Calculated properties

Within r2SCAN, a Cr-on-In substitution (Cr_In) in zinc blende indium monoarsenide (charge +1, 2 unpaired electrons) is found to have a shortest Cr–As distance around Cr (×4) of 2.45 angstrom.